initially clean Al(100) surface with F at a coverage of 3.1 × 10¹⁴ cm⁻², recoil ejection of F from the surface, T = 0 K, cell area A = 1.27 nm², E_recoil = 8.192 eV, outward and ⊥ surface, outermost F bound to 1 surface Al, single trajectory | r²SCAN molecular dynamics | local magnetic moment in the atomic spheres of the F at 6.17 fs 0.00 μ_B | local magnetic moment in the atomic spheres of the F at 13.57 fs 0.00 μ_B | local magnetic moment in the atomic spheres of the F at 21.19 fs 0.00 μ_B | local magnetic moment in the atomic spheres of the F at 32.42 fs 0.34 μ_B | local magnetic moment in the atomic spheres of the F at 45.57 fs 0.41 μ_B | local magnetic moment in the atomic spheres of the F at 57.59 fs 0.45 μ_B